DFT results

According to HSE06 + Boltzmann transport with a constant relaxation time, Sc3OsC4 [#12] (crystal structure from r²SCAN, cell edges b, c, a in order of increasing length) (remark: the same calculation in r2SCAN missed its lab check on Hall coefficients for a constant mean free path; may not be converged; so anisotropic that a polycrystal's value can lie far from the mean) has an ordinary weak-field Hall coefficient at 295 K (negative if electron-like) (averaged over directions) of 1.69 ×10⁻¹⁰ m³/C.

According to r2SCAN+rVV10, the etch step (*N)2(*NH)Si(SH) + H2O(g) → (*N)2Si(OH)(SH)···*NH2 (H2O adding across the Si-N back bond (to *NH)) on β-Si3N4(0001) with 6.0 × 10¹⁴ NH2/cm² and 6.0 × 10¹⁴ NH/cm² (simulation cell of 1.50 nm²) has a Si-O distance at the transition state (a bond that the reaction forms) of 1.93 Å, a N-H distance at the transition state (a bond that the reaction forms) of 1.26 Å, a O-H distance at the transition state (a bond that the reaction breaks) of 1.19 Å and a lower bound on the transition state's imaginary frequency of 1028 cm-1.

According to LDA, wurtzite AlN with Nd on 25% of the cation sites (stress-free, one quasi-random Al36Nd12N48 cell, single domain) (remark: the same calculation in r2SCAN+rVV10 missed its lab check) has a piezoelectric constant d33 of 10.0 pm/V, a piezoelectric constant d31 of -4.9 pm/V, a piezoelectric constant d15 of -8.6 pm/V and a piezoelectric constant d33,f of a clamped film (along c) of 5.91 pm/V.

According to HSE06, cation–anion codoped Pca2₁ Hf0.5Zr0.5O2 (V on 6.25% of cation sites, N on 3.12% of anion sites) (0 GPa, Hf15Zr15V2O62N2 quasirandom supercell, single configuration, single domain, 1-axis on the long axis, 3-axis on the polarization vector as defined from cubic fluorite) (remark: not checked against measurements) has a piezoelectric constant e31 of -2.79 C/m², a piezoelectric constant e32 of -1.78 C/m², a piezoelectric constant e15 of -0.57 C/m² and a piezoelectric constant e24 of 0.54 C/m².

According to r2SCAN+rVV10, the anatase polymorph of TiO2 with 2 O-site vacancies and substitution of 4 Ti by Al per 12 formula units (lowest-energy configuration found, relaxed to zero stress, space group C2/c) (remark: not checked against measurements) has a shortest lattice constant of 3.484 Å, a middle lattice constant of 3.831 Å, a longest lattice constant of 9.928 Å, a volume per formula unit of 32.88 Å³ and a largest displacement from an ideal site of 1.23 Å.

According to LAK on r2SCAN geometries, an O atom (bonded to 1 In, 1 Ga and 1 Zn; 2.85 Å from the defect) at interstitial H (charge -1; as H on metal; nearest metals In at 1.8 Å, In at 1.9 Å, Zn at 2.8 Å, Zn at 3.0 Å and Zn at 3.3 Å) in amorphous InGaZnO4 of low density (5.24 g/cm³) (remark: such values missed their lab check; a learned potential made the glass; usually not the lowest form at this charge; includes a lasting rearrangement of the glass) has a quadrupole coupling C_Q of ¹⁷O of 4.36 MHz.

At the scalar-relativistic LDA level, a pair of neutral Cl and Br atoms in vacuum (lowest-energy state found, classical scattering from the repulsive branch, as a function of c.m. collision energy) (remark: not checked against measurements) shows a momentum-transfer cross section (at 100 eV) of 3.83 Å², a momentum-transfer cross section (at 300 eV) of 2.28 Å², a momentum-transfer cross section (at 1000 eV) of 1.11 Å² and a momentum-transfer cross section (at 3000 eV) of 0.530 Å².

According to scalar-relativistic r2SCAN, a pair of neutral N and Pb atoms in vacuum (lowest state identified, negative values mean the lead end is negative) has a dipole moment (1.8 Å apart) of 3.58 D and a dipole moment (2 Å apart) of 3.62 D.

At the HSE06 on r2SCAN geometries level, an O atom (bonded to 3 Ga; 2.43 Å from the defect) at interstitial H (charge -1; as H on metal; nearest metals Ga at 1.5 Å, Ga at 1.9 Å, Ga at 2.9 Å, Ga at 3.2 Å and Ga at 3.3 Å) in amorphous Ga2O3 (a-Ga2O3) (remark: such values missed their lab check; a learned potential made the glass; usually not the lowest form at this charge) shows a quadrupole coupling C_Q of ¹⁷O of 4.03 MHz.

At the ωB97M-V//r2SCAN+rVV10 level, the reaction Hf(Me2amd)* + 3 F* → HfF3(Me2amd)(g) (Me2amd = N,N'-dimethylacetamidinate) at the added Hf atom (originally bonded to 6 F) on HfF4(100) with an extra HfF4 formula unit (surface area of 1.52 nm² per cell) (remark: not checked against measurements) shows a desorption energy of the etch product of 2.98 eV.

According to RPBE + Boltzmann transport, PtPb [#194] (remark: the same calculation in r2SCAN missed its lab check) has a phonon-limited resistivity at 295 K (along a) of 18.0 μΩ cm, a phonon-limited resistivity at 295 K (along c) of 34.3 μΩ cm and a phonon-limited resistivity at 295 K (averaged over directions) of 21.4 μΩ cm.

At the rev-vdW-DF2 level, the elementary step Ti(NH)Cl3* + H* → Ti(NH)Cl2* + HCl* on N/Ti-terminated TiN(100) (remark: this method missed its lab check; only an estimate, as no saddle converged; a reactant or product has no intact minimum) shows an activation barrier from the separately adsorbed reactants of 2.71 eV.

According to r2SCAN, wurtzite GaN with Sc on 16.7% of the cation sites, with the dopants confined to every second basal plane (stress-free, Ga40Sc8N48 cell) has a lattice constant a of 3.241 Å and a lattice constant c of 5.216 Å.

According to ωB97X-D3(BJ), CH4 oxidative addition to [Ru(dmbd)(CO)2] forming [RuH(dmbd)(CH3)(CO)2] in the gas phase (dmbd: 2,3-dimethylbutadiene) (remark: a species has a lower, rearranged form; the path may end in a higher isomer of the product) has a Hirshfeld charge on the Ru in the product of 0.32 e.

According to HSE06+rVV10 on r2SCAN+rVV10 geometries, single Nb atom on freestanding 1H-WSe2 monolayer with one Se vacancy in the top Se layer (remark: not checked against measurements; the top is a crossing of two electronic states; from below, a trap on the path costs more to leave; assumes that the spin changes freely) has a barrier to pass through the sheet from where it lands (from above) of 4.11 eV and a barrier to pass through the sheet from where it lands (from below) of 1.40 eV.

According to LDA, wurtzite-type AlN with zinc substituted on 8.33% and zirconium on 8.33% of the cation sites (stress-free, Al40Zn4Zr4N48 SQS supercell, one configuration, monodomain) (remark: the same calculation in r2SCAN+rVV10 missed its lab check) has a piezoelectric constant d33 of 9.2 pm/V, a piezoelectric constant d31 of -3.7 pm/V, a piezoelectric constant d15 of -3.8 pm/V and a piezoelectric constant d33,f of a clamped film (along c) of 6.27 pm/V.

At the ωB97M-V//ωB97X-D3(BJ) level, Au–PF3 bond cleavage in gas-phase Au(PF3) (remark: not checked against measurements) shows a bond dissociation energy at 0 K of 0.62 eV.

According to rev-vdW-DF2, interstitially dissolved F in the subsurface region of Al3Sc(111) terminated by Al and Sc (9 F* per cell, areal density 10.3 nm⁻², weakest-binding one moved to its minimum-energy site 2.15–4.3 Å under the surface, other F* staying adsorbed) (remark: this method missed its lab check on pure metals; reference state: metastable, as a structure with a displaced host atom lies lower) has an energy relative to F on the surface of 2.15 eV.

At the ωB97M-V//r2SCAN+rVV10 level, the reaction AlCl2* + F* → Al vacancy + AlFCl2(g) at a top Al atom (originally bonded to 5 F) on (01-12) surface of α-AlF3 at its pentacoordinate site (surface area of 1.92 nm² per cell) (remark: not checked against measurements; a state may be metastable) shows a desorption energy of the etch product of 4.46 eV.

According to HSE06-D3(BJ)//r2SCAN+rVV10 with a ωB97M-V cluster correction, the etch step (*O)SiF3 + COF2(g) → *OCOF + SiF4(g) (COF2 breaking the last Si-O back bond; once the site has reacted with 2 HF) on α-cristobalite SiO2(101) with 4.9 F per nm² (1.63 nm² cell) (remark: not checked against measurements) has an adsorption energy before reaction (negative if bound) of -0.37 eV, a reaction energy (from the separated reactants to the separated products) of -0.01 eV and a reaction energy (from the separated reactants to the adsorbed products, before desorption) of -0.29 eV.

According to optB88-vdW//rev-vdW-DF2, H2_ad on the molybdenum (110) facet already bearing Cp ligands at a surface density of 1.7 nm⁻² (in-plane cell area 1.75 nm²) (remark: the same calculation in rev-vdW-DF2 missed its lab check on clean surfaces; it may split as it lands; the clean surface's cell may differ in width) has a change in adsorption energy from the clean surface (positive if weaker) of 0.03 eV.

According to HSE06 ΔSCF on r2SCAN+rVV10 geometries, an O atom (in C4H12HfO4; bonded to C and Hf, and to Si of the surface) of reacted Hf(OMe)4 (inserted into a surface Ge-Si bond) on (2×1)-reconstructed Si0.5Ge0.5(100) with each dimer atom capped by a single H (coverage 0.82 × 10¹⁴ cm⁻²) (remark: its lab check passed, but had no case like this; one random arrangement of the alloy; other products may be lower) has a core-level O 1s binding energy (from the vacuum level of the adsorbate-free surface, calibrated to one measured line) of 537.64 eV.

According to r2SCAN, S at the coincidence-site interface formed by joining Ir(111) to Ti(0001) (substituting on the most open Ir site, one solute atom per 1.02 nm², matched at 16:13 surface cells, rotated by 13.9°, Ti strained by 2.7% and 2.7%) (remark: not checked against measurements; an idealized interface, with no sites tried inside the Ti; the interface's composition is only metastable; a lower structure may exist; a lower, rearranged form isn't counted; the solute relaxes over 1 Å off that site) has a segregation energy from a substitutional site in bulk Ir (negative if bound) of -1.09 eV.

At the r2SCAN + transition-state theory level, oxygen vacancy in amorphous indium–gallium oxide (In:Ga atomic ratio 1:5) (180-atom cell, configuration 3) (remark: a learned potential made the glass; not checked against measurements; corrected for the glass's own relaxation) shows an activation energy of the defect's diffusivity (charge +2, 100 to 400 °C) of 1.54 eV and a log10 of the diffusivity's Arrhenius prefactor in cm²/s (charge +2, 100 to 400 °C) of -2.3.

According to PBE0-D3(BJ)//ωB97X-D3(BJ), the gas-phase formation of ZrHCl3 and SiCl(CH3)3 from ZrCl4 and SiH(CH3)3 via ligand exchange (remark: not checked against measurements) has a reaction enthalpy at 298 K of 86.0 kJ/mol.

According to ωB97X-D3(BJ), gaseous CCl4⁻ (doublet, much stretched, anion of: carbon tetrachloride) has a Hirshfeld charge on the C atom of -0.08 e, a least positive Hirshfeld charge on one Cl atom of -0.64 e, a most positive Hirshfeld charge on one Cl atom of -0.10 e, a Hirshfeld spin population on the C atom of 0.50, a lowest Hirshfeld spin population on one Cl atom of 0.08 and a highest Hirshfeld spin population on one Cl atom of 0.26.

According to r2SCAN+rVV10, the reaction Al-O + H2O → Al-OH + H-O of one molecule with one Al-O bond in non-crystalline Al2O3 (local geometry of one site picked for low-energy transition and final states: 1.83 Å bond from the attacked Al (5 O ligands) to the leaving O (bound to 3 Al, angles to the bond 118° and 148°)) (remark: this method missed its lab check on reaction energies; a learned potential made the glass; other bonds change too; the search is unsure in glasses with a metal; includes a lasting rearrangement of the glass) has a free energy of reaction (each gas at 1 bar, 25 °C) of -0.45 eV, a free energy of reaction (each gas at 1 bar, 400 °C) of 0.20 eV and a free energy of reaction (each gas at 1 bar, 900 °C) of 1.03 eV.

According to r2SCAN on PBEsol geometries, a random distribution of Cl on the C sublattice of TaC [#225] (12% of C sites, equivalent to 5.8 per 100 total lattice sites) has a density of states at the Fermi level of 0.32 states/(eV atom).

At the HISS level, the fluorine-hydrogen pair (F_i–H_i) in m-HfO2 (spin-polarized, total moment 1 μB at charge state -1 and 0 μB at charge state -2, not the lowest-energy structure but a metastable one at charge state -2) (remark: one charge is never the lowest (negative U); a lower electronic state was found; the pair isn't bound at some charges; one charge would lose its carrier to a band; such values missed their lab check) shows a vertical photoionization energy (electron release from charge -2) of 0.84 eV.

According to DD-PBE0, an O vacancy with two H inside, in amorphous InGaZnO (cation ratio In:Ga:Zn = 5:1:6) (remark: a learned potential made the glass; not checked against measurements) has a standard deviation over sites of the lowest single-hop barrier (charge 0, H moves among the metals) of 0.49 eV.

At the DD-r2SCAN level, the boron-vacancy pair (B_Ga–Vac_Ga) in wurtzite GaN [#186] (net magnetization 1 μB (q = -2), 0 μB (q = -3)) (remark: such values missed their lab check) shows a relaxation energy (charge -2, from the geometry of charge -3) of 0.70 eV, a Huang Rhys factor (charge -2, from the geometry of charge -3) of 14, an effective phonon energy (charge -2, along the -2/-3 configuration coordinate) of 44 meV, a relaxation energy (charge -3, from the geometry of charge -2) of 0.77 eV, a Huang Rhys factor (charge -3, from the geometry of charge -2) of 15 and an effective phonon energy (charge -3, along the -2/-3 configuration coordinate) of 48 meV.

According to optB88-vdW//rev-vdW-DF2, MoO2(NH2)Br2* + H* → MoO2(NH2)Br* + HBr* on the Mo/N-terminated β-Mo2N(001) surface (remark: this method puts whole depositions too far uphill) has a reaction energy (each species adsorbed separately) of 0.84 eV.